Calculated properties

The band of the O-H stretch of hydrogen-bonded OH bonded to Si (one mode per cell) at the reacting site before the step B-O-H* + Hf(NMe2)4 → B-O-Hf(NMe2)3* + HNMe2 (earlier: BCl3 binds at O-H and loses Cl as HCl, then H2O replaces the grafted group's Cl with OH, releasing HCl (twice)) on (101)-oriented alpha-cristobalite SiO2 with 4.9 Q3 Si-OH surface sites per nm² (simulation cell of 1.6 nm²) was studied in r2SCAN+rVV10 (remark: such values missed their lab check in r2SCAN+rVV10; rough for a hydrogen-bonded group), where its anharmonic wavenumber (Morse estimate) equals 3369 cm-1.